O vacancy near the interface of SiO₂ on the polar faces of GaN, 5.9 Å into the amorphous SiO2 from interface 2, the N face, (000-1), of GaN against SiO2, at a site bonded to 2 Si by HISS (remark: one site in one model; includes a wider rearrangement of the stack; not converged with the cell's size; the same calculation in HSE06 missed its lab check) -> thermodynamic charge transition level ε(+2/0) referenced to the GaN valence band maximum 2.65 eV
an N vacancy near the interface of Al2O3 on GaN(0001), 4.1 Å into the GaN from interface 1, the Ga face, (0001), of GaN against Al2O3, at a site bonded to 4 Ga by TASK (remark: one site in one model; the same calculation in HSE06 missed its lab check) -> thermodynamic charge transition level ε(+1/0) referenced to the GaN valence band maximum 2.52 eV, thermodynamic charge transition level ε(0/-1) referenced to the GaN valence band maximum 2.56 eV